1. neutral VV center in 3C-SiC under (−0.5, −0.5, −0.5)% strain: VASP (PBE) zero-field splitting D 1680 MHz, zero-field splitting parameter E 0.271 MHz, isotropic ¹³C hyperfine coupling constant A_iso at C1 50.8 MHz, ¹³C anisotropic hyperfine parameter b (C1 site) 21.1 MHz
2. NV⁻ in diamond at (0, +1, −1)% strain: our DFT code (PBE, 216 sites) zero-field splitting D 2227 MHz, zero-field splitting parameter E 6.66 MHz, isotropic ¹³C hyperfine coupling constant A_iso at C1 119 MHz, ¹³C anisotropic hyperfine parameter b (C1 site) 26.1 MHz